First-principles data

Formula & Case & Functional & Remark & Result \\
\hline
interstitial H near the interface of amorphous HfO2 on amorphous InGa3Zn2O8 & 1.2 Å into the amorphous InGa3Zn2O8 from interface 2, bonded to 1 O at charge +1, bonded to 2 Zn at charge -1 & HISS & one site in one model; one charge is only metastable; the glass itself may hold the carrier; not converged with the cell's size; the same calculation in HSE06 missed its lab check & defect level (+1/-1) above EV of a-InGa3Zn2O8 3.95 eV \\
an O vacancy with added N near the interface of amorphous Al2O3 on amorphous InGa3Zn2O8 & 1.1 Å into the amorphous InGa3Zn2O8 from interface 1 & HISS & one site in one model; includes a wider rearrangement of the stack; the same calculation in HSE06 missed its lab check & defect level (+2/-1) above EV of a-InGa3Zn2O8 2.75 eV \\